Computed values

- Ca5SnTe6 (P-3m1), (01-13) surface: r2SCAN+rVV10 surface formation energy 0.47 J m-2
- triclinic TaAl<sub>3</sub>O<sub>7</sub> (P-1), (011) surface plane: r²SCAN surface formation energy 0.76 J m-2
- tetragonal Sn<sub>7</sub>Te<sub>8</sub> (P4/mmm), (100) surface plane: r2SCAN+rVV10 surface formation energy 0.33 J m-2
- rhombohedral BiSn<sub>2</sub>Sr (R-3m), (10-14) surface plane: r2SCAN+rVV10 surface formation energy 0.52 J m-2